* YAlO3 (Pnma), Pd substituting for Al, 25% Pd: evGW0@r2SCAN computed ε(lowest unoccupied) − ε(highest occupied) 3.033 eV
* ZnAl2O4 spinel (Fd-3m), Pd substituting for Al, 1 in 8: DFT (PBEsol) computed ε(lowest unoccupied) − ε(highest occupied) 0.084 eV
* pyrite-type palladium dinitride (Pa-3), In replacing Pd (In_Pd), site fraction 1/8: DFT-LDA computed ε(lowest unoccupied) − ε(highest occupied) 0.000 eV
* ZrRh3B (Pm-3m): r2SCAN meta-GGA computed ε(lowest unoccupied) − ε(highest occupied) 0.000 eV